DFT results

- Ir4ZnB3 (Pmmm): r2SCAN E_form -0.30 eV per atom
- CuAlTe₁.₇₉₂S₀.₂₀₈ (I4̄2d), random alloy: r²SCAN+rVV10 E_form -0.44 eV per atom
- V₀.₂₅Al₁.₇₅O₃ (R3̄c), random alloy: r²SCAN+U E_form -3.27 eV per atom
- ZnTe₀.₄₈₉Se₀.₅₁₁ (F4̄3m), random alloy: r²SCAN+rVV10 E_form -0.67 eV per atom
- monoclinic Ba₅Co₅O₁₄ (C2): r²SCAN+U E_form -1.99 eV per atom
- In0.754Al0.246P (F-43m), random alloy: r²SCAN+rVV10 E_form -0.44 eV per atom
- tetragonal Ba₄Mo₃O₁₀ (I4/mmm): r2SCAN E_form -2.67 eV per atom
- Cd0.104Zn0.896S (P63mc), random alloy: r²SCAN+rVV10 E_form -0.94 eV per atom
- tetragonal YCuOSe (P4/nmm): r2SCAN E_form -2.18 eV per atom
- tetragonal Sr₂Cu₂CoO₂S₂ (I4/mmm): r2SCAN E_form -1.56 eV per atom
- tetragonal ordered Hf₀.₅Zr₀.₅Au (P4mm): r2SCAN E_form -0.59 eV per atom
- Ba₀.₄₈₆Ca₀.₅₁₄F₂ (Fm3̄m), random alloy: r2SCAN E_form -4.16 eV per atom
- Ca2NiCu (R3m): r²SCAN+rVV10 E_form -0.06 eV per atom
- Ge₀.₃₇₅Sn₀.₆₂₅Se (Pnma), random alloy: r²SCAN+rVV10 E_form -0.37 eV per atom
- Zr3O3N2 (Cm): r2SCAN E_form -2.90 eV per atom
- SiSeS (P21/c): r²SCAN+rVV10 E_form -0.62 eV per atom
- Nb₀.₇₂₂Cr₀.₂₇₈Si₂ (P6₂22), random alloy: r2SCAN E_form -0.40 eV per atom
- Ti₀.₅Hf₀.₅ (P6₃/mmc), random alloy: r2SCAN E_form 0.05 eV per atom
- trigonal Gd₂SiI₂ (P3̄m1): r²SCAN+rVV10 E_form -1.29 eV per atom
- CaV₁.₇₅Al₀.₂₅O₄ (P2₁/c), random alloy: r²SCAN+U E_form -2.88 eV per atom
- Hf5S8 (R-3m): r2SCAN E_form -1.78 eV per atom
- MgSe₀.₄₈₉S₀.₅₁₁ (F4̄3m), random alloy: r²SCAN+rVV10 E_form -1.54 eV per atom
- Mo1.5V1.5Ge (Pm-3n), random alloy: r2SCAN E_form -0.34 eV per atom
- InAs₀.₂₄₄Sb₀.₇₅₆ (F4̄3m), random alloy: r²SCAN+rVV10 E_form -0.23 eV per atom